At the HSE level, a divacancy (V2) (V_Si–V_Si) in diamond cubic silicon (space group Fd-3m) (charge -1, spin 1/2, about Cs symmetry, nucleus: Si with 3 Si at 2.34 to 2.35 Å, with the most spin) (remark: the ground state is unsure; may not be the lowest state of this charge; may be spin-contaminated; not the lowest state that a search found; the isotropic part lacks core polarization) shows an isotropic hyperfine interaction with the ²⁹Si nucleus of -353 MHz and a ²⁹Si dipolar hyperfine coupling T (A∥ = a_iso + 2T) of -44.4 MHz. According to HSE, a vacancy–As defect pair (V_C–As_Si) in 4H-silicon carbide (space group P6_3mc) (4H polytype, charge 0, spin 1/2, on the hexagonal site of Si and the quasi-cubic site of C, about Cs symmetry, nucleus: Si with 3 C at 1.87 to 1.98 Å, 3.04 Å from the atom with the most spin, mean of 2 alike) (remark: the isotropic part lacks core polarization) has an isotropic hyperfine interaction with the ²⁹Si nucleus of -32.2 MHz and a ²⁹Si dipolar hyperfine coupling T (A∥ = a_iso + 2T) of -5.73 MHz. At the HSE level, a vacancy–C defect pair (V_N–C_N) in beta-silicon nitride (space group P6_3/m) (charge +1, spin 1/2, on the N site with 3 Si at a mean 1.74 Å and the N site with 3 Si at a mean 1.74 Å, about C1 symmetry, nucleus: Si with 3 N at 1.73 to 1.75 Å and 1 C at 1.85 Å, 1.85 Å from the atom with the most spin) (remark: this charge is never the stable one; the isotropic part lacks core polarization) shows an isotropic hyperfine interaction with the ²⁹Si nucleus of 35.7 MHz and a ²⁹Si dipolar hyperfine coupling T (A∥ = a_iso + 2T) of -0.97 MHz. According to DD-PBE0 on HSE06 geometries, a vanadium-for-Si substitution in quartz (silicon dioxide) (space group P3_221) (charge 0, spin 1/2, about C2 symmetry, nucleus: Si with 4 O at 1.61 to 1.62 Å, 3.14 Å from the atom with the most spin, mean of 2 alike) (remark: the isotropic part lacks core polarization) has an isotropic hyperfine interaction with the ²⁹Si nucleus of -12.2 MHz and a ²⁹Si dipolar hyperfine coupling T (A∥ = a_iso + 2T) of -1.23 MHz. At the DD-PBE0 on HSE06 geometries level, a Sb-for-Si substitution in sinoite (disilicon dinitride oxide) (charge 0, spin 1/2, about C1 symmetry, nucleus: Si with 1 O at 1.63 Å and 3 N at 1.69 to 1.72 Å, 3.07 Å from the atom with the most spin) (remark: the isotropic part lacks core polarization) shows an isotropic hyperfine interaction with the ²⁹Si nucleus of 8.83 MHz and a ²⁹Si dipolar hyperfine coupling T (A∥ = a_iso + 2T) of -0.81 MHz.